Simulation summary

At the r2SCAN+rVV10 level, NaRhO$_2$ [P6$_3$/mmc] shows a shear elastic modulus of 65 GPa and an E of 169 GPa.
At the r²SCAN level, MgPt$_2$Si$_2$ [C2/m] shows a shear elastic modulus of 60 GPa and an E of 158 GPa.